According to HSE06-D3(BJ)//r2SCAN+rVV10, the etch step (*O)SiF(CH3)2 + HF(g) → *OH + SiF2(CH3)2(g) (HF breaking the last Si-O back bond) on OH-terminated SiO₂(101) (α-cristobalite, single silanols, 4.9 OH nm⁻²) (simulation box with 1.63 nm² in-plane area) (remark: not checked against measurements) has an adsorption energy before reaction (negative if bound) of -0.63 eV, a reaction energy (from the separated reactants to the separated products) of 0.06 eV, a reaction energy (from the separated reactants to the adsorbed products, before desorption) of -0.45 eV and a desorption energy of the gaseous product of 0.51 eV.
At the RPBE//r2SCAN+rVV10 level, the reaction GaCH3(g) + H* → GaH(CH3)* (insertion in a surface bond) at a surface Ge atom on (110) face of germanium capped with hydrogen atoms (slab model with a 1.36 nm² lateral cell) (remark: not checked against measurements) shows an adsorption energy before reaction (negative if bound) of 0.10 eV and a reaction energy (from the separated reactants to the product) of -0.80 eV.
At the RPBE//r2SCAN+rVV10 level, the reaction NH3(g) → NH2* + H* (dissociative adsorption) at two top atoms that face each other across a trough (bare Si and bare Si) on otherwise H-terminated Si(110) (slab model with a 1.25 nm² lateral cell) (remark: not checked against measurements) shows an adsorption energy before reaction (negative if bound) of -1.17 eV and a reaction energy (from the separated reactants to the product) of -1.96 eV.